Computed values

[DFT-PBEsol] Fe3CoPdNi7 (Pmm2): d_max from Fe to its first coordination shell = 2.586 Å
[DFT-PBEsol] MnFeCo2 (Imm2), -2.4% biaxial strain in the (001) plane: d_max from Fe to its first coordination shell = 2.823 Å, ε_⊥ (normal to the (001) plane) = 1.148 %
[DFT-PBEsol] Mn₃Fe₅ (#35), P = 9 GPa: d_max from Fe to its first coordination shell = 2.401 Å, volume change = -3.492 %
[DFT-PBEsol] FeNiB (#46), uniaxial strain ε = -2.4% along [010]: d_max from Fe to its first coordination shell = 2.696 Å, mean transverse strain ε_trans = 0.751 %
[DFT-PBE] Fe₂CoCu (#10), +2.4% isotropic strain within the (001) plane: d_max from Fe to its first coordination shell = 2.606 Å, ε_⊥ (normal to the (001) plane) = -1.400 %
[rVV10] FePS₃ (iron phosphorus trisulfide) (#12), +0.75% isotropic strain within the (001) plane: d_max from Fe to its first coordination shell = 2.567 Å, ε_⊥ (normal to the (001) plane) = -0.320 %
[DFT-PBEsol] Fe3NiB2 (Fmm2), -1% uniaxial strain along [001]: d_max from Fe to its first coordination shell = 2.663 Å, mean transverse strain ε_trans = 0.326 %
[DFT-PBEsol] Mn₂Fe₃Co₃ (#25), uniaxial strain ε = +1.2% along [100] (remark: doubtful): d_max from Fe to its first coordination shell = 2.462 Å, mean transverse strain ε_trans = -0.237 %